| crystal | symmetry | case | functional | remark | substitution energy [eV] |
|---|---|---|---|---|---|
| fluorite-type NiSi2 | - | tantalum substitutional on nickel, 1 in 8 | r²SCAN+rVV10 | - | 3.14 |
| tetragonal BaCa2Au2 | No. 139 | copper substitutional on gold, 1 in 10 | DFT-HSE06 | - | 1.47 |
| tetragonal YRh3P | No. 107 | cobalt substitutional on rhodium (12-fold site), 1 in 15 | SevenNet-l3i5 (machine-learned potential) | - | 0.45 |
| L12 TaCo3 | No. 221 | magnesium substitutional on tantalum, 1 in 8 | N12 | - | 1.98 |
| triclinic NaAuPbTe2 | No. 2 | scandium substitutional on lead, 1 in 6 | DFT-r2SCAN | - | -1.21 |
| tetragonal WMoRhAl5 | No. 123 | zinc substitutional on aluminum (next to 6 Al, 2 Mo, 2 Rh and 2 W), 1 in 20 | r²SCAN-L | doubtful: it includes the strain energy of another functional's geometry | 0.64 |
| hexagonal W3MoSe4Te4 | No. 187 | niobium substitutional on molybdenum, 1 in 4 | rVV10 | - | -0.88 |
| trigonal Nb4VC2N3 | No. 156 | cobalt substitutional on vanadium, 1 in 4 | DFT-PBEsol | - | 2.23 |
| In6NP5 | Pmm2 | Sn substituting for In (site 4 of 4), 1 in 12 | DFT-HSE06 | doubtful: it includes the strain energy of another functional's geometry | 1.02 |
| tetragonal Rh4NiZnIn2 | No. 123 | mercury substitutional on zinc, 1 in 4 | DFT-PBEsol | - | 1.10 |
| La3Cu4Al4 | I-42m | Ag substituting for Cu, 1 in 12 | SOGGA | doubtful: it includes the strain energy of another functional's geometry | -0.01 |
| sulphotsumoite (Bi3Te2S) | - | titanium substitutional on bismuth (next to 3 Bi), 1 in 18 | HSE06+D3(BJ) | doubtful: it includes the strain energy of another functional's geometry | 1.16 |
| hexagonal Hf2S | No. 194 | manganese substitutional on hafnium, 1 in 16 | DFT-HSE06 | - | 0.88 |
| Mg2Cd3S5 | R-3m | Al substituting for Cd (site 2 of 2), 1 in 9 | SG4 | doubtful | -0.40 |
| LiNbO2 | P63/mmc | Na substituting for Nb, 1 in 8 | DFT-r2SCAN | - | 3.18 |
| SrCaSn2O6 | Pmn21 | Na substituting for Ca, 1 in 4 | DFT-PBEsol | - | 5.04 |
| trigonal InAl5N5As | No. 156 | lead substitutional on indium, 1 in 4 | DFT-HSE06 | - | 1.20 |
| Sb2CrS6 | P-1 | Se substituting for S (next to 1 Cr and 2 Sb), 1 in 24 | PET-OMat-S (machine-learned potential) | doubtful: it includes the strain energy of another functional's geometry | 0.11 |
| trigonal Sc2C | No. 164 | cobalt substitutional on scandium, 1 in 18 | DFT-HSE06 | - | 2.30 |
| hexagonal LaNiBi | No. 194 | phosphorus substitutional on bismuth, 1 in 12 | DFT-HSE06 | doubtful: it includes the strain energy of another functional's geometry | -1.31 |
| hexagonal LiBaAs | No. 187 | yttrium substitutional on barium, 1 in 8 | DFT (LDA) | doubtful: it includes the strain energy of another functional's geometry | 0.80 |
| trigonal Ga7AlSe6S2 | No. 156 | tellurium substitutional on sulfur (next to 3 Ga), 1 in 6 | optB88-vdW | doubtful: it includes the strain energy of another functional's geometry | 0.97 |
| Ba2Mg4In3Ga | C222 | Ag substituting for In (5-fold site), 1 in 9 | r²SCAN+D3(BJ)-ATM | - | 0.52 |
| tetragonal Y2Ni3TiGe4 | No. 115 | palladium substitutional on nickel (8-fold site), 1 in 12 | DFT-HSE06 | doubtful: it includes the strain energy of another functional's geometry | -0.87 |